DFT results

With HSE06 (partly with r2SCAN force constants) + T-matrix and Boltzmann transport, we obtain for interstitial F in 3C-SiC (space group F-43m) (charge -1, no free-carrier scattering, 1e20 defects/cm³) (remark: the same calculation in r2SCAN missed its lab check on dopants that give free carriers; the defect's scattering is probably a little low; may not be converged in the phonon mesh) a lattice thermal conductivity at 300 K (free paths limited by boundaries to 20 nm) of 32.0 W/(m K), a lattice thermal conductivity at 300 K (free paths limited by boundaries to 100 nm) of 77.4 W/(m K) and a lattice thermal conductivity at 300 K (free paths limited by boundaries to 1000 nm) of 161 W/(m K).
Calculations on an O atom (bonded to 3 In; 3.96 Å from the defect) at an O vacancy (charge +2; the missing O was bonded to 2 In and 1 Ga; nearest metals Ga at 1.9 Å, In at 2.2 Å, In at 2.2 Å, In at 3.4 Å and In at 3.8 Å) in a-In–Ga–Zn–O with cation ratio In:Ga:Zn = 3:1:1 with r2SCAN (remark: not checked against measurements; a learned potential made the glass; includes a lasting rearrangement of the glass; without the cell's charged background, about 0.2 eV higher per unit of positive charge; with the core hole its sign may differ) yield an initial-state O 1s binding-energy shift (relative to its element's mean in the defect-free film) of -0.33 eV and an initial-state O 1s binding-energy shift (relative to the same atom without the defect) of 0.19 eV.
Calculations on a Zn atom (bonded to 4 O; 3.60 Å from the defect) at an O vacancy holding two H (charge 0; as two H on metals; the missing O was bonded to 1 Ga and 2 Zn; nearest metals Zn at 1.5 Å, Zn at 2.7 Å, Zn at 2.8 Å, Zn at 3.5 Å and Ga at 3.5 Å) in amorphous form of InGaZnO4 with r2SCAN (remark: such values missed their lab check; a learned potential made the glass; the structure isn't a minimum in HSE06; includes a lasting rearrangement of the glass) yield a quadrupole coupling C_Q of ⁶⁷Zn of 40.4 MHz and a field-gradient asymmetry η of 0.31.
With r2SCAN with HSE06 band edges, we obtain for an As-for-N substitution in ordered Sc0.125Al0.875N (space group Cm, no. 8) (an ordered alloy, on the 2a site with 4 Al neighbours at a mean 1.94 Å) (remark: an unsure finite-size correction; may be too deep; the carriers may be the host's own; a charge may not be stable; the host's gap may be too narrow) a transition level above valence band (+6/+2) of 0.49 eV and a transition level below conduction band (+6/+2) of 4.86 eV.
With a mean-field microkinetic model on RPBE//rev-vdW-DF2 (worse than guessing on published processes), we obtain for thermal ALD of CoSi on Co/Si-terminated CoSi(100) from Co(CO)3(NO), then SiH4 (doses: 10 Pa for 2 s then 100 Pa for 10 s, with 5 s purges) (remark: this model missed its lab check; growth from the precursor alone may be false; the model has no sink for the precursor's carbon, so any that stays limits growth; saturation is unsure, as dense layers rebuild the surface; self-limited growth, off the film's composition, with solid SiO2 favoured; growth that counts as self-limited may still rise with the dose) a net Co growth per cycle (300 °C) of 0.84 atoms/nm², a net Si growth per cycle (300 °C) of 1.7 atoms/nm², a net Co growth per cycle (400 °C) of 0.89 atoms/nm² and a net Si growth per cycle (400 °C) of 1.8 atoms/nm².
Calculations on surface decomposition of HCO* to CO* + H* on the Si termination of TiSi2(111) in the C54 phase with RPBE//rev-vdW-DF2 (remark: not checked against measurements) yield a reaction energy (each species adsorbed separately) of -0.34 eV.
With HSE06, we obtain for the vacancy-vacancy pair (V_{O}–V_{O}) in monoclinic HfO2 (space group P2_1/c, no. 14) (charge -1, spin 1/2, on the O site with 4 Hf at a mean 2.20 Å and the O site with 4 Hf at a mean 2.20 Å, about Ci symmetry, nucleus: O with 3 Hf at 2.04 to 2.13 Å, 3.69 Å from the atom with the most spin, mean of 2 alike) a principal ¹⁷O hyperfine value (smallest in size) of -2.76 MHz, a principal ¹⁷O hyperfine value (middle in size) of -2.79 MHz, a principal ¹⁷O hyperfine value (largest in size) of -4.40 MHz and a core-polarization part of the isotropic ¹⁷O hyperfine coupling of 0.22 MHz.
Calculations on an In atom (bonded to 5 O; to 6 O without the defect; 2.66 Å from the defect) at an O vacancy (charge +2; the missing O was bonded to 3 In and 1 Ga; nearest metals In at 2.4 Å, In at 2.4 Å, In at 2.7 Å, Ga at 3.0 Å and Ga at 3.5 Å) in amorphous In-Ga oxide (In:Ga = 3:1) with LAK on r2SCAN geometries (remark: such values missed their lab check, which had only other elements; a learned potential made the glass; includes a lasting rearrangement of the glass) yield a quadrupole coupling C_Q of ¹¹⁵In of -264 MHz.
Calculations on the reaction cymene* + O* → cyclo[C(C(CH3)2)CHCHC(CH3)CHCH]* + OH* on Ru(10-11) (cymene: p-cymene) with rev-vdW-DF2 (remark: this method missed its lab check; the barrier may be too low, as DFT didn't follow the whole path) yield an activation barrier from the separately adsorbed reactants of 1.28 eV.
Calculations on an N atom (bonded to H and 2 C, and to Ru of the surface) of intact adsorbed HNEtMe on RuAl(110) (clean surface) (coverage 1.00 per nm²) with r2SCAN+rVV10 yield a bond length N-H of 1.02 Å, a bond length N-C of 1.48 Å, a bond length N-Ru (to the surface) of 2.28 Å and a height above the adsorbate-free surface's top heavy atom of 2.4 Å.
With LAK + Boltzmann transport with a constant mean free path, we obtain for LaSn (space group Cmcm) (r2SCAN structure, axes c < a < b) (remark: not checked against measurements) a transverse orbital magnetoresistance Δρ/ρ (averaged over three axes, with field times mean free path at 100 T nm) of 0.96 %, a transverse orbital magnetoresistance Δρ/ρ (averaged over three axes, with field times mean free path at 1000 T nm) of 37 %, a longitudinal orbital magnetoresistance Δρ/ρ (averaged over three axes, with field times mean free path at 100 T nm) of 0.54 % and a longitudinal orbital magnetoresistance Δρ/ρ (averaged over three axes, with field times mean free path at 1000 T nm) of 24 %.
Calculations on the V_C–H complex in Ta2AlC (space group P6_3/mmc, no. 194) (H next to 6 Ta) with RPBE on rescaled r2SCAN geometries (remark: not checked against measurements) yield a binding energy of interstitial H to the vacancy (positive if they attract, without zero-point energy) of 0.90 eV and a binding energy of interstitial H to the vacancy (positive if they attract, with zero-point energy from r2SCAN) of 0.93 eV.
Calculations on Fe on Zr's site in monoclinic ZrO2 (space group P21/c) (charge +1, spin 5/2, about C1 symmetry, nucleus: O with 1 Fe at 2.22 Å and 2 Zr at 2.25 to 2.28 Å, 2.22 Å from the atom with the most spin) with HSE06 yield a net p spin on the atom (in its PAW sphere) of 0.757 electrons.
Calculations on the reaction HO2(g) + e⁻ → O2⁺(g) + H(g) + 2e⁻ (parent molecule: hydroperoxyl radical) with B2GP-PLYP-D3(BJ)//ωB97X-D3(BJ) (remark: not checked against measurements) yield a thermochemical threshold energy at 0 K of 14.04 eV.
With transition-state theory on rev-vdW-DF2//r2SCAN+rVV10, we obtain for the reaction Mo(CO)6 → Mo(CO)5* + CO at a full inhibitor layer of (dimethylamino)trimethylsilane (bound by SiMe3(NMe2) + H* → SiC3H9* + C2H7N; 2.8 per nm²), less one molecule per cell, on a-SiO2 with an OH site density of 4.1 sites/nm² (1.45 nm² cell, gas at 10 Pa) (remark: not checked against measurements; one patch of a glass that a learned potential made; the slab has a lower form; with estimated vibrations) a log10 of the net rate per site in s⁻¹, ignoring competing reactions (150 °C) of -12.0, a log10 of the net rate per site in s⁻¹, ignoring competing reactions (250 °C) of -9.6 and a log10 of the net rate per site in s⁻¹, ignoring competing reactions (350 °C) of -8.0.
With r2SCAN, we obtain for N-vacancy defect near the interface between Al2O3 and GaN(0001) (3.5 Å into the GaN from interface 2, the N face, (000-1), of GaN against Al2O3, at a site bonded to 4 Ga) (remark: one site in one model; a metastable level in HSE06; the same calculation in HSE06 missed its lab check) a transition level above valence band of GaN (+2/+1) of 0.06 eV.
Calculations on gaseous Mo(NtBu)Cl2⁻ (doublet, anion of: (tert-butylimido)dichloromolybdenum) with PBE0-D3(BJ)//ωB97X-D3(BJ) (remark: a ground state's spin is unsure) yield an electronic energy of the quartet relative to the doublet of -0.05 eV.
With PBEsol (partly with r2SCAN force constants) + T-matrix and Boltzmann transport, we obtain for Ga on Si's site in beta-Si3N4 (space group P63/m) (charge -1, no free-carrier scattering, 1e20 defects/cm³, averaged over directions) (remark: the same calculation in r2SCAN missed its lab check on dopants that give free carriers; this method makes the pure crystal's conductivity far too high) a lattice thermal conductivity at 300 K (with only the defect's mass change) of 106 W/(m K).
With transition-state theory on rev-vdW-DF2//r2SCAN+rVV10, we obtain for the reaction C5H7O2* + H2O → Hacac + OH* at a full inhibitor layer of acetylacetone (enol) (bound by Hacac + OH* → C5H7O2* + H2O; 2.8 per nm²) on wurtzite CoO(0001) with 5.7 bridging OH per nm² (a model of native cobalt oxide) (1.40 nm² cell, gas at 10 Pa) (remark: r2SCAN+rVV10 missed its lab check on layers' densities and losses; a higher saddle may lie on the way; a lower path may exist; includes a rearrangement of the surface; the saddle may be that of another motion; this method nearly closes the oxide's gap) a log10 of the net rate per site in s⁻¹, ignoring competing reactions (150 °C) of -5.9, a log10 of the net rate per site in s⁻¹, ignoring competing reactions (250 °C) of -4.5, a log10 of the net rate per site in s⁻¹, ignoring competing reactions (350 °C) of -3.6 and a log10 of the net rate per site in s⁻¹, ignoring competing reactions (450 °C) of -2.9.
Calculations on an O atom (bonded to 2 In and 1 Ga; 2.89 Å from the defect) at an O vacancy holding two H (charge +2; as one H on metal and a hydroxyl; the missing O was bonded to 3 In; nearest metals In at 1.8 Å, In at 2.3 Å, In at 2.3 Å, In at 3.2 Å and In at 3.6 Å) in amorphous In-Ga-Zn oxide (In:Ga:Zn = 10:1:1) with HSE06 on r2SCAN geometries (remark: such values missed their lab check; a learned potential made the glass) yield a quadrupole coupling C_Q of ¹⁷O of 5.31 MHz.
With HISS, we obtain for amorphous gallium zinc oxide (Ga:Zn = 2:1 in atomic ratio) with interstitial hydrogen (168-atom sample no. 3) (remark: a learned potential made the glass; not checked against measurements) a transition level below conduction band (+1/-1, between each charge's most stable site, counting only the hydride at -1) of 0.01 eV and a transition level below conduction band (+1/-1, between each charge's most stable site) of 0.11 eV.
Calculations on adsorbed N2O on Ir(111) with optB88-vdW//rev-vdW-DF2 (remark: the same calculation in rev-vdW-DF2 missed its lab check) yield an adsorption energy (negative if bound) of -0.59 eV and a formation energy (against NH3(g), H2O(g) and H2(g)) of 3.71 eV.
With r2SCAN + transition-state theory with a kT/h prefactor, we obtain for an O vacancy near the interface of amorphous Y2O3 on amorphous SiO2 (1.3 Å into the amorphous Y2O3 from interface 1, total charge +1, reaction: H in the O vacancy → the vacancy + H on a nearby anion) (remark: one path at one site in one model; not checked against measurements) a log10 of the zero-point-corrected forward rate per second (at 125 °C) of -22.2 and a log10 of the zero-point-corrected forward rate per second (at 400 °C) of -7.6.
Calculations on the gas-phase dissociative ionization e⁻ + InMe(NiPr2) → In(NiPr2) + CH3⁺ + 2 e⁻ with r2SCAN-D4//ωB97X-D3(BJ) (remark: not checked against measurements) yield a thermochemical threshold energy at 0 K of 10.82 eV.
With rev-vdW-DF2, we obtain for dissociation of adsorbed CH2CCH2 into CH2CCH* and H* on Al-terminated θ-CuAl2(001) (remark: this method missed its lab check; the surface itself rearranges) an activation barrier from the adsorbed reactant of 1.35 eV and an energy of the transition state relative to the gas-phase reactant of -0.80 eV.
Calculations on the C-N pair (C_{O}–N_{O}) in monoclinic Ga2O3 (charge -1, at a 3-fold site of O, C1 but nearly Cs symmetry, local vibrational mode: the 2nd highest of 2, shared by the defect's C and N) with r2SCAN (remark: its lab check passed, but had no case like this; may lie within the host's longitudinal optical band) yield a harmonic wavenumber of 819 cm-1.
With HSE06 on r2SCAN geometries, we obtain for a Zn atom (neighbours O at 1.93, 1.97 and 2.06 Å; nearest metal Ga at 2.97 Å; 1.91 Å from the defect) at an O vacancy (charge +1; the missing O was bonded to 1 Ga and 3 Zn; nearest metals Ga at 1.8 Å, Zn at 1.9 Å, Zn at 2.3 Å, Zn at 2.7 Å and Zn at 3.0 Å) in a-In–Ga–Zn–O with cation ratio In:Ga:Zn = 1:3:6 (remark: not checked against measurements; a learned potential made the glass; the isotropic part lacks core polarization; this form is never the stable one in HSE06) an isotropic ⁶⁷Zn hyperfine coupling of 130 MHz, a principal ⁶⁷Zn hyperfine value (smallest in size) of 121 MHz, a principal ⁶⁷Zn hyperfine value (middle in size) of 124 MHz and a principal ⁶⁷Zn hyperfine value (largest in size) of 146 MHz.
With r2SCAN+rVV10//rev-vdW-DF2, we obtain for the reaction 7/4 TiI4(g) + 1/2 Si2Cl6(g) + 7/2 H2(g) → TiSi(s) + 3/4 TiCl4(g) + 7 HI(g) (remark: this method missed its lab check, putting depositions too far uphill) an electronic reaction energy of 5.19 eV, a reaction free energy with each gas at 1 bar (200 °C) of 3.57 eV, a reaction free energy with each gas at 1 bar (300 °C) of 3.28 eV and a reaction free energy with each gas at 1 bar (400 °C) of 2.99 eV.
With scalar-relativistic Hartree-Fock, we obtain for an isolated pair of neutral Be and Se atoms (lowest electronic state found, relative to the separate atoms) (remark: not checked against measurements) an interaction energy (0.1 Å apart) of 9499.0 eV, an interaction energy (0.125 Å apart) of 6588.2 eV, an interaction energy (0.15 Å apart) of 4764.9 eV, an interaction energy (0.2 Å apart) of 2713.2 eV, an interaction energy (0.25 Å apart) of 1695.1 eV and an interaction energy (0.3 Å apart) of 1143.8 eV.
With DLPNO-CCSD(T)/CBS//B3LYP-D4 plus ωB97M-V/SMD solvation, we obtain for Si–O bond cleavage in Si(OH)3-OH by HF with H3O⁺ in aqueous solution (3 further explicit waters, etchant at 1 mol/L, its parts already together, associative path) (remark: this method missed its lab check) a Gibbs energy of the reactant complex relative to the separated reactants (25 °C) of 28.1 kJ/mol, a Gibbs energy of the first transition state relative to the separated reactants (Si-F forms and 3 H transfers, 25 °C) of 67.3 kJ/mol, a Gibbs energy of the intermediate relative to the separated reactants (adduct, 25 °C) of 12.2 kJ/mol, a Gibbs energy of the second transition state relative to the separated reactants (Si-O breaks, 25 °C) of 20.6 kJ/mol and a Gibbs energy of the product complex relative to the separated reactants (25 °C) of -7.0 kJ/mol.
Calculations on solid Al(tBu)3 (molecular crystal, space group P21/c, 8 formula units per primitive cell, an ordered model of a disordered crystal) with rev-vdW-DF2 (remark: this method missed its lab check on differences between like compounds; this functional's sublimation energies depend on the pseudopotentials) yield a static sublimation energy (no vibrations) of 93.7 kJ/mol, a sublimation enthalpy at 298 K (estimated as the static energy minus 2RT) of 88.8 kJ/mol, an energy to separate the crystal into unrelaxed molecules of 100.9 kJ/mol and an energy change of a free molecule on relaxing from its shape in the crystal of -7.2 kJ/mol.
Calculations on BaAu2In2 (space group Pnma) (r2SCAN structure, axes b < a < c) with PBEsol yield a product ρλ of resistivity and mean free path (constant mean free path, along a) of 23.7 ×10⁻¹⁶ Ω m², a product ρλ of resistivity and mean free path (constant mean free path, along b) of 13.7 ×10⁻¹⁶ Ω m², a product ρλ of resistivity and mean free path (constant mean free path, along c) of 27.7 ×10⁻¹⁶ Ω m² and a product ρλ of resistivity and mean free path (constant mean free path, from the conductivity's mean over directions) of 19.8 ×10⁻¹⁶ Ω m².